compound	space group	system	method	remark	result
free pair of neutral antimony and tungsten atoms	-	vs. E_cm, classical scattering on the repulsive part of V(r), lowest state found	scalar-relativistic PBE0	not checked against measurements	momentum transfer cross-section σ_mt at a collision energy of 100 eV 5.69 Å²; momentum transfer cross-section σ_mt at a collision energy of 300 eV 3.65 Å²; momentum transfer cross-section σ_mt at a collision energy of 1000 eV 2.09 Å²; momentum transfer cross-section σ_mt at a collision energy of 3000 eV 1.18 Å²
non-crystalline Al₂O₃ with 7.2 OH nm⁻², on which O-H* + WF₆ → O-WF₅* + HF has taken place	-	H2 adsorbed, cell footprint 1.11 nm²	r2SCAN+rVV10	not checked against measurements; one patch of a glass that a learned potential made; the precursor's own reaction is doubtful; the slab has a lower form	adsorption energy for molecular (undissociated) adsorption, negative if favorable -0.15 eV
gas-phase dissociation SiCl3(NMe2) → SiCl2(NMe2) + Cl	-	-	B2GP-PLYP-D3(BJ)//ωB97X-D3(BJ)	not checked against measurements	dissociation energy at 0 K 4.66 eV
Si(100)-(2×1) passivated with one H per dimer atom (two per dimer)	-	etch step (*Ge)2(*GeH)SiH + HCl(g) → (*Ge)2SiHCl + *GeH2 (HCl breaking the Si-Ge dimer bond; Ge in place of three of the site's Si neighbours), simulation cell with a 1.18 nm² cross-section parallel to the surface	rev-vdW-DF2//r2SCAN+rVV10	not checked against measurements	E_ads of the reactant prior to reaction (more negative = stronger binding) -0.12 eV; E(product) − E(separated reactants) -0.77 eV
2H-MoS₂	-	interstitial Ar (Arᵢ)	hybrid DFT (HSE06)	a lower state may be missing; this method missed its lab check	only thermodynamically stable charge state 0.00 e
gaseous bis(1-dimethylamino-2-methyl-2-propoxo)tin (Sn(dmamp)2)	-	Sn atom (bonded to 2 O and 2 N), isolated molecule	RPBE ΔSCF on r2SCAN+rVV10 geometries	its calibration, in a metal, may not carry over	E_B(Sn 3d5/2) (E_vac = 0, calibrated to one experimental line) 490.51 eV
gas-phase dissociative ionization e⁻ + InCl(OtBu) → In(OtBu)⁺ + Cl + 2 e⁻	-	-	r2SCAN-D4//ωB97X-D3(BJ)	not checked against measurements	0 K thermochemical threshold energy 10.33 eV
non-crystalline SiO₂ with 4.1 surface OH groups per square nanometer	-	reaction O-[C2H6ClSi]* + MoO2Cl2 → O-MoOCl2(O[C2H6ClSi])* at a full inhibitor layer of dichlorodimethylsilane (bound by SiMe2Cl2 + H* → SiC2H6Cl* + HCl; 2.8 per nm²), less one molecule per cell,, cell footprint 1.45 nm²	r2SCAN+rVV10	not checked against measurements; an unconfirmed saddle; one patch of a glass that a learned potential made; the slab has a lower form	transition-state energy relative to the separated reactants 1.20 eV; activation barrier from the adsorbed state 1.90 eV
Si substituting for Mo at the coincidence interface of tetragonal MoSi2(110) with β-Si3N4(0001)	-	interface area per antisite atom 0.53 nm², commensurate at 3:1 surface cells, 29.9° twist, Si₃N₄ strains 3.1% / 2.8%	DFT (r2SCAN)	this method missed its lab check; an idealized interface, with no sites tried inside the Si3N4; the two sides sheared, so it depends on the coverage; the fracture surfaces are metastable	Rice–Wang change in the work of separation per antisite atom on the MoSi₂ fracture surface (negative if embrittling) 0.35 eV; change in the work of separation per unit area, antisite atom on the MoSi₂ fracture surface 0.11 J/m^2
AgSbTe₂	R3̄m, no. 166	r2SCAN-optimized geometry	DFT (r2SCAN)	without dispersion, so weakly bound layers or chains may lie too far apart; the lattice has imaginary phonons at 295 K in one or more functionals	average Fermi velocity 5.49 ×10⁵ m/s
TiN(111), with a full layer of O in the places of the next N, and H on one O in three	-	reaction C5H13O3Si* + H* → C5H14O3Si at a full inhibitor layer of trimethoxy(propyl)silane (bound by Si(nPr)(OMe)3 + H* → SiC5H13O2* + CH4O; 1.8 per nm²), 1.62 nm² cell	rev-vdW-DF2//r2SCAN+rVV10	r2SCAN+rVV10 missed its lab check on layers' densities and losses	energy barrier 1.73 eV; ΔE_rxn to the adsorbed products 1.66 eV; energy change of reaction, with the gaseous product released from the surface 3.22 eV; byproduct desorption energy, E_des 1.56 eV
gas-phase reaction Cu(dmap)2 → Cu(dmap) + dmap	-	dmap: 1-dimethylamino-2-propoxide	ωB97M-V//PBE0-D3(BJ)	not checked against measurements	ΔH_r(T = 298 K) 357.7 kJ mol⁻¹
tetragonal (P42/nmc) ZrO2 with Sb on 6.25% of the cation sites and compensating vacancies on 1.56% of the O sites	-	stress-free, one quasi-random Zr30Sb2O63 cell	HSE06 on r2SCAN+rVV10 geometries	not checked against measurements	theoretical band-gap energy (counting any defect levels) 4.1 eV
low-density a-InGaZnO₄ model with ρ = 5.53 g·cm⁻³	-	In atom (with a share of the trapped electrons; neighbours O at 2.17, 2.23, 2.29 and 2.30 Å; nearest metal Zn at 3.01 Å; 4.04 Å from the defect) at interstitial H (charge -1; as a hydroxyl; nearest metals Ga at 2.3 Å, Zn at 2.4 Å, Zn at 2.7 Å, Ga at 2.8 Å and In at 2.9 Å)	LAK on r2SCAN geometries	such values missed their lab check, which had only other elements; a learned potential made the glass; metals trap two of the electrons, and in HSE06 such forms are almost never as stable as charge +1; the sign means little, as η is near 1	¹¹⁵In quadrupolar coupling constant C_Q -264 MHz; electric field gradient asymmetry parameter 0.91
amorphous In-Ga-Zn oxide (In:Ga:Zn = 1:1:2)	-	Zn atom (bonded to 4 O; 3.71 Å from the defect) at an O vacancy holding one H (charge -1; as H on metal; the missing O was bonded to 1 In, 1 Ga and 2 Zn; nearest metals Zn at 2.0 Å, Ga at 2.0 Å, In at 2.1 Å, Zn at 2.3 Å and Zn at 3.4 Å)	LAK on r2SCAN geometries	such values missed their lab check; a learned potential made the glass; it may ionize in a larger cell; metals trap two of the electrons, and in HSE06 such forms are almost never as stable as charge +1	⁶⁷Zn quadrupole coupling C_Q (eQV_zz/h) 18.4 MHz
bare W(110)	-	surface W atom (bonded to 10 W, and to 2 C of the adsorbate; 0.2 Å above the adsorbate-free surface's top heavy atom) beside the adsorbed product of the step Ru(dmbd)(CO)3 → Ru(dmbd)(CO)2* + CO* (dmbd = 2,3-dimethylbutadiene), coverage 0.88 per nm²	r2SCAN+rVV10	the product may have lower forms	shortest W-W bond distance 2.74 angstrom; longest W-W bond distance 3.24 angstrom; minimum W–C bond distance to the adsorbed species 2.17 angstrom; longest W–C bond length to the adsorbate 2.44 angstrom